With PBEsol+DMFT, we obtain for the PtIr$_{2}$Fe (100) surface (space group I-4m2) (7.6-Å-thick slab) a largest persistent d-electron local moment in the paramagnet of 2.694 μ_B and a largest instantaneous d-shell moment m$_{inst}$ of 2.882 μ_B.
With DFT (r2SCAN), we obtain for a neutral Mo-on-Te antisite (site 1 of 3) in Mo4SSe4Te3 (space group Cm) (24-atom cell) a total magnetization of the cell of 2 μ_B and a largest single-site spin moment (m$_{max}$) of 1.563 μ_B.
With r2SCAN+SOC, we obtain for the (10-10) surface of Ti6CuTe2 (space group P-62m) (12.2 Å film) a workfunction of 3.7 eV.
Calculations on Cu$_{8}$Ag (space group I4/mmm) with r2SCAN+SOC yield an average DOS within approximately ±0.4 eV of the Fermi level of 0.279 states/eV per atom.
Calculations on Au$_{4}$Sr$_{2}$Ge$_{3}$As (space group C222) with r2SCAN+rVV10+SOC yield an average DOS within approximately ±0.4 eV of the Fermi level of 0.359 states/eV per atom.
Calculations on Ti5NbCo4 (space group P4/mmm) with PET-OMat-S (machine-learned potential) (remark: without LO-TO splitting) yield a highest optical phonon frequency at Γ of 311 cm-1.
With MS-PBEl, we obtain for rubidium at the cesium position (site 2 of 2) in Cs$_{3}$As$_{2}$Cl$_{9}$ (space group P-3m1) (1-in-6 replacement) (remark: doubtful: it includes the strain energy of another functional's geometry) a substitutional energy of 0.2 eV.
Calculations on indium at the cobalt position in CoPtO$_{2}$ delafossite (1-in-7 replacement) with vdW-DF3-opt2 yield an average DOS within approximately ±0.4 eV of the Fermi level of 0.290 states/eV per atom.